First-principles data

crystal  symmetry  theory  remark  result
La2YCu3O6  #12  PBEsol  doubtful  conduction-band effective mass 0.71 m_e
Rb2SI4  #139  AM05  -  E_f -0.85 eV/atom